Computed values

## KLaTiNbO₆ in F4̄3m, #216, -0.8% strain applied along the [111] axis
GGA-PBEsol results
electronic density of states near the Fermi level (within about 0.2 eV): 0.208 states/eV per atom
E_strained − E_unstrained: 0.580 meV atom⁻¹
longitudinal stress in uniaxial tension (+) or compression (−): -1.740 GPa

## RbSn₂N₃O₁₂ in R3̄, #148
MACE-MPA-0 (machine-learned potential) results
single-crystal elastic constant C44: 55.26 GPa
Poisson's ratio (Hill): 0.244
aggregate compressional wave velocity V_P: 5.823 km/s
S-wave velocity of the polycrystalline material: 3.387 km/s
θ_D from elastic constants: 489.8 K

## NaMgNdHg in F4̄3m, #216, +2% [001] uniaxial strain, lateral dimensions fixed
GGA-PBE results
remark: not the ground state
magnetic moment per atom: 1.0 μB per atom

## TaWCN in Pmm2, #25, in the unit cell of TaNbCN
HSE results
calculated energy gap: 0.0 eV